{"formula": "bond scission of adsorbed CH3C(CH)C(CH2)CH3 that gives CH3C(C)C(CH2)CH3* and H* on ruthenium (10-15)", "xc": "harmonic transition-state theory on rev-vdW-DF2", "remark": "this method missed its lab check on barriers", "log10 kf(200 °C) in s⁻¹": 11.9, "log10 kf(300 °C) in s⁻¹": 12.2, "log10 kf(400 °C) in s⁻¹": 12.4, "log10 of the reverse rate constant in s⁻¹ at 300 °C, per site at unit coverages": 4.8}
{"formula": "decomposition of adsorbed Al(CH3)3 to adsorbed Al(CH3)2 and adsorbed CH3 on the Mo(111) surface", "xc": "harmonic transition-state theory on RPBE//rev-vdW-DF2", "log10 kf(200 °C) in s⁻¹": 7.4, "log10 kf(300 °C) in s⁻¹": 8.4, "log10 kf(400 °C) in s⁻¹": 9.0, "log10 of the reverse rate constant in s⁻¹ at 300 °C, per site at unit coverages": 8.2, "log10 of the reactive sticking coefficient at 300 °C": 0.0}